First-principles data

When BiGaF6 in R-3 (+0.5% biaxial strain in the (11-20) plane) is calculated with PET-OMAD-S (machine-learned potential), the lowest optical phonon at the zone centre (negative if imaginary) is 92.23 cm⁻¹.
We ran SCAN on AgPbIrH6 in No. 156 and found that its calculated band gap is 1.81 eV.
When MgGa4O7 in No. 15 is calculated with PBEsol, the electron effective mass is 0.30 m_e.
When YMoN3 in No. 40 is calculated with r2SCAN, the formation energy is -1.09 eV/atom.
We ran r2SCAN+D3(BJ) on SrMg2As2O8 in No. 148 and found that its volume is 11.9 Å³/atom.
When indium monoantimonide (InSb) in No. 129 is calculated with rVV10 (remark: doubtful), the mean Fermi velocity is 5.699 10⁵ m/s.
When Nb10MnRe in No. 139 is calculated with HSE03, the calculated band gap is 0.00 eV.
We ran PBEsol on Zr4NiCu in No. 65 (remark: without LO-TO splitting) and found that its highest zone-center phonon is 220 cm-1.
We ran PBEsol on Ba4Li3AgAs4 in No. 44 (keeping the Ba4Li3AgP4 lattice) (remark: doubtful) and found that its static dielectric constant is 25.2.
We ran vdW-DF-cx on Ba3Zr2PbO9 in No. 164 (-2.25% (0001) biaxial strain) and found that its calculated smallest direct gap is 3.422 eV.
We ran r2SCAN on Mg2Hg4Se5S in Cm (+1.5% biaxial strain in the (100) plane) and found that its volume is 28.1 Å³/atom.
We ran r2SCAN on InGa2B2P5 in No. 160 and found that its density is 4.034 g/cm³, its mean distance to the nearest neighbour is 2.151 Å, its lattice constant a is 3.658 Å, its lattice constant c is 45.90 Å and its mean distance from the P site to its first shell of neighbours is 2.203 Å.
When Cs5HBrF3 in No. 8 is calculated with HSE06 (remark: doubtful: it includes the strain energy of another functional's geometry), the formation energy is -2.02 eV/atom.
When K2MgSnTe4 in No. 121 is calculated with PBEsol, the bulk modulus is 19 GPa.
We ran PBEsol on cuprite red copper oxide (uniaxial strain ε = +1.5% along [111]) and found that its lowest optical phonon at the zone centre (negative if imaginary) is 66.88 cm⁻¹.
When Sn4SSeTe2 in R-3m (at 6 GPa) is calculated with vdW-DF2, the volume is 29.2 Å³/atom.